DFT results

Task: estimate the B2GP-PLYP-D3(BJ)//ωB97X-D3(BJ) result for the gas-phase dissociative ionization e⁻ + GeCl2(CO) → GeCl2 + CO⁺ + 2 e⁻ (remark: not checked against measurements).
Answer: reaction threshold energy from thermochemistry at 0 K 14.17 eV